Calculated properties

At the B3LYP-D4/C-PCM level, the third intermediate in the aqueous cleavage of the Si-O bond of SiF3-OB(OH)3⁻ (a cluster model of borosilicate glass) by HF with H3O⁺ (3 further explicit waters, etchant at 1 mol/L, its parts already together, associative path; at this point: adduct) shows a Si–O distance to the leaving group of 1.876 Å.
According to RPBE-D3//r2SCAN+rVV10, HfCp2Cl2 adsorbed on amorphous Si3N4 with 4.3 NH2 and 4.3 NH per nm² (adsorbed as the whole molecule, 0.86 per square nanometre) (remark: not checked against measurements; one small patch, and a learned potential made the glass; the surface is metastable, as it has a lower form) has an E_ads (negative for stable adsorption) of -0.98 eV.
According to ωB97M-V//ωB97X-D3(BJ), the gas-phase dissociation Co(O2CH) → Co + O2CH (remark: not checked against measurements) has a bond strength (BDE, 0 K) of 4.19 eV.
At the r2SCAN ΔSCF on HSE06 geometries level, an O atom (bonded to 4 Al at 1.88 to 2.15 Å; 1.8 Å into the amorphous Al2O3 from the interface) in a stack of Al₂O₃-covered, arsenic-terminated In₀.₅Ga₀.₅As(001) (remark: atoms' shifts narrowly missed their lab check; one small model of the interface; the alloy is an ordered stand-in) shows an EB − ⟨EB⟩ for O 1s (average taken inside the amorphous Al₂O₃) of -0.45 eV.
According to LAK on r2SCAN geometries, an In atom (bonded to 6 O; 2.61 Å from the defect) at interstitial H (charge +1; as a hydroxyl; nearest metals Ga at 2.4 Å, Ga at 2.5 Å, In at 2.5 Å, In at 2.6 Å and Zn at 3.3 Å) in amorphous form of InGaZnO₄ (remark: such values missed their lab check, which had only other elements; a learned potential made the glass) has a ¹¹⁵In nuclear quadrupole coupling constant (C_Q) of -83 MHz.
At the PBEsol + Landauer transport level, the (213) twin in C11b-type MoSi₂ (remark: the same calculation in r2SCAN missed its lab check on pure metals' clean boundaries; sensitive to the cell, as the crystal has few channels) shows an area-normalized resistance of 19.2 fΩ m², an average probability of electron reflection of 73.5 % and a Landauer conductance per unit area of 0.03830 ×10¹⁵ S/m².
According to LC-ωPBE-D3(BJ)/SMD//B3LYP-D4, the aqueous reaction H2O2 + H15FOSi10 (SMILES O[Si]1(F)[SiH]2[SiH2][SiH]3[SiH2][SiH]([SiH2]2)[SiH2][SiH]1[SiH2]3) → H2O + H15FO2Si10 (SMILES O[Si]1(F)O[SiH]2[SiH2][SiH]3[SiH2][SiH]([SiH2]2)[SiH2][SiH]1[SiH2]3) (undissociated molecules at 1 mol/L in pure water, no explicit solvent) (remark: checked against only a few measurements) has a ΔG_rxn at 25 °C of -505.8 kJ/mol.
At the LAK on r2SCAN geometries level, an O atom (bonded to 3 In; to 4 In without the defect; 3.23 Å from the defect) at interstitial H (charge +1; as a hydroxyl; nearest metals Zn at 2.2 Å, In at 2.5 Å, In at 2.5 Å, Zn at 2.7 Å and In at 2.8 Å) in In-Zn-O in the amorphous phase (In:Zn at. ratio 5:1) (remark: such values missed their lab check; a learned potential made the glass) shows a C_Q (e²qQ/h) of ¹⁷O of 4.84 MHz.
At the r2SCAN-D4//ωB97X-D3(BJ) level, the gas-phase dissociation Mn(MeCp)(CO)3 → Mn(CO)3 + MeCp (remark: not checked against measurements; the double hybrid and the other functionals disagree) shows a bond strength (BDE, 0 K) of 4.81 eV.
At the transition-state theory on ωB97M-V//r2SCAN+rVV10 level, the reaction [CH3O3S]* + Ru(EtCp)2 → EtCp* + [CH3O3S]Ru(EtCp) (Ru(EtCp)2 = bis(ethylcyclopentadienyl)ruthenium) at a full inhibitor layer of methanesulfonic acid (bound by MeSO3H + OH* → CH3SO3* + H2O; 3.4 per nm²) on amorphous SiO2 with 4.1 OH per nm² (1.45 nm² cell, gas at 10 Pa) (remark: not checked against measurements; from a constrained structure, not a true saddle; one patch of a glass that a learned potential made; the constraint may raise the top; the slab has a lower form; with estimated vibrations) shows a log10 of the net rate per site in s⁻¹ at 150 °C, ignoring competing reactions of -39.0, a log10 of the net rate per site in s⁻¹ at 250 °C, ignoring competing reactions of -32.2 and a log10 of the net rate per site in s⁻¹ at 350 °C, ignoring competing reactions of -27.6.
At the HSE level, Ti-site Rh (RhTi) in tetragonal perovskite BaTiO₃ (remark: the perfect host is probably unstable at 0 K; less sure for a partly filled d or f shell; the host's gap is unsure) shows a (2+/1+) defect level below the bottom of the conduction band of 2.91 eV, a (1-/2-) defect level above the top of the valence band of 2.70 eV and a (1-/2-) defect level below the bottom of the conduction band of 0.66 eV.
According to DD-RSH-CAM, Al-site Ge (GeAl) in B3 AlSb (remark: spin-orbit coupling matters here, and is left out; this method missed its lab check) has a (1+/0) defect level above the top of the valence band of 1.23 eV, a (1+/0) defect level below the bottom of the conduction band of 0.56 eV, a (0/1-) defect level above the top of the valence band of 1.54 eV and a (0/1-) defect level below the bottom of the conduction band of 0.25 eV.
According to r²SCAN, 1/2[11̄0](111) slip in AlAs (F4̄3m) (on the shuffle plane) (remark: not checked against measurements) has an unstable stacking fault energy γ_usf with in-plane relaxation also allowed of 1148 mJ/m² and a fraction of the full slip at which the generalized stacking fault energy peaks, also relaxed laterally of 0.5.
At the PBE0-D3(BJ)//ωB97X-D3(BJ) level, the vapor-phase oxidative addition (OA) step CoCl₂ + HCl → CoHCl₃ (remark: the same calculation in ωB97M-V missed its lab check on activation energies; the saddle lies below the product; spin-contaminated) shows a Δ‡H at 298 K (doublet PES, referenced to separated reactants) of 195.5 kJ/mol.
At the ωB97M-V/SMD//B3LYP-D4 with no outer waters level, the aqueous equilibrium [Si(C3H2O4)(OH)3]⁻ + C3H4O4 ⇌ [Si(C3H2O4)2(OH)(H2O)]⁻ + H2O (ligand, in any protonation state: malonate) (remark: not checked against measurements, and ωB97M-V/SMD's mean absolute error on binding constants is 8.1 log units) shows a log Keq at 25 °C of 0.2 and a ΔG°_rxn(25 °C) of -1.1 kJ/mol.
At the r2SCAN+rVV10 level, a free-standing (011) film of 5 cation layers cut from polar orthorhombic (Pmn21) HfO2 (indexed on a 3.4 × 5.1 × 3.8 Å cell, with 1 × (F⁻ added on the positive face and O replaced by F on the negative face) per 43 Å² cell) (remark: not checked against measurements; it may have no barrier to the lower form; only metastable) shows a polar displacement in the middle of the film as a fraction of the bulk value, along the bulk displacement direction of 86 %, a magnitude of the lateral cation–anion polar displacement at the film's mid-thickness of 0.168 Å and a polar shift of the cation sublattice against the anion sublattice at the slab center, toward the positive face of 0.213 Å.